Computed values

amorphous SiO₂ with a surface OH concentration of 4.1 × 10¹⁴ cm⁻², etch step (*O)SiF3 + HF(g) + HF(g) → *OH + HF(g) + SiF4(g) (HF breaking the last Si-O back bond, with a second HF as the proton's relay; once the site has reacted with 2 HF), site with one Si atom initially bonded to three F (1.57, 1.57, 1.57 Å) and one O (1.59 Å), 1.45 nm² surface cell by RPBE//r2SCAN+rVV10 (remark: not checked against measurements; one patch of a glass that a learned potential made; one site of one small amorphous model; the surface is metastable, as it has a lower form) → co-adsorption energy of both molecules before reaction (negative if bound) -0.78 eV, reaction energy (from the separated reactants to the separated products) -0.37 eV, reaction energy (from the separated reactants to the separated products, at the best site found) -0.26 eV, reaction energy (from the separated reactants to the adsorbed products, before desorption) -0.11 eV, desorption energy of both gaseous products -0.27 eV